Computed values

Crystal & Space group & Theory & Electrons per atom (filled shells, Pa 6d) & Band centre from the valence band top (filled shells, Pa 6d) [eV] & Electrons per atom (filled shells, Pa 5f) & Band centre from the valence band top (filled shells, Pa 5f) [eV] & Electrons per atom (filled shells, V 3d) & Band centre from the valence band top (filled shells, V 3d) [eV] \\
\hline
PaVSiO6 & P312 & r2SCAN meta-GGA & 1.5 & -5.82 & 1.4 & -4.22 & 3.1 & -2.49 \\